Computed values

crystal; case; theory; remark; change in adsorption energy from the clean surface (positive if weaker) [eV]
AlH3(N(CH3)3) adsorbed on Ir(111) precovered with 11.6 Al per nm²; 1.03 nm² cell; optB88-vdW//rev-vdW-DF2; "the same calculation in rev-vdW-DF2 missed its lab check on clean surfaces; the surface itself rearranges; an adsorbed state may be short-lived; it may split as it lands; the search may have missed a lower arrangement of the layer"; 2.86
atomic Ni adsorbed on Al/Ni-terminated NiAl(110) precovered with 2.4 Ni(Cp) per nm²; 1.64 nm² cell; rev-vdW-DF2; "this method missed its lab check on clean surfaces; the clean surface's cell may differ in width"; -0.44
MoCp(CO)2(NO) adsorbed on Mo(110) precovered with 11.4 H per nm²; 1.75 nm² cell; rev-vdW-DF2; "this method missed its lab check on clean surfaces; an adsorbed state may be short-lived; it may split as it lands"; 0.81
acac adsorbed on Si-terminated CoSi2(111) precovered with 4.0 Si per nm²; 1.49 nm² cell, acac: acetylacetonate; rev-vdW-DF2; "this method missed its lab check on clean surfaces; the surface itself rearranges; the clean surface's cell may differ in width"; -0.36
H₂ adsorbed on C₂H₅-precovered Ru(0001) with 3.9 C₂H₅ per nm²; 1.02 nm² cell; optB88-vdW//rev-vdW-DF2; "the same calculation in rev-vdW-DF2 missed its lab check on clean surfaces; an adsorbed state may be short-lived; it may split as it lands"; 0.04
HCO adsorbed on CO-precovered Rh(111) with 9.9 CO per nm²; 1.01 nm² cell; r2SCAN+rVV10//rev-vdW-DF2; "the same calculation in rev-vdW-DF2 missed its lab check on clean surfaces; an adsorbed state may be short-lived; the slab's lower magnetic state isn't used"; 0.35
atomic Si adsorbed on Ni/Si-terminated NiSi(111) precovered with 2.6 Si per nm²; 1.54 nm² cell; optB88-vdW//rev-vdW-DF2; "the same calculation in rev-vdW-DF2 missed its lab check on clean surfaces; the clean surface's cell may differ in width"; 0.78
Co(CO)3(NO) adsorbed on Co/Si-terminated CoSi(100) precovered with 6.8 Cl per nm²; 1.17 nm² cell; RPBE//rev-vdW-DF2; "the same calculation in rev-vdW-DF2 missed its lab check on clean surfaces; the surface itself rearranges; a bond is so stretched that an adsorbate may be little more than its pieces; the layer rearranges into a higher form than its reference, and a lower one may exist; a pose with a barely broken bond is lower; an adsorbed state may be short-lived; it may split as it lands"; 1.75